Computed values

At the WC level, the (110) surface of HfZrO4 (I41/a) (7.1 Å film) (remark: doubtful: it includes the strain energy of another functional's geometry) shows a specific surface energy of 1.24 J/m^2.
According to MACE-MPA-0+D3(BJ) (machine-learned potential), AlGa₃SbAs₃ (R3m) has a volume per atom of 24.2 Å3/atom.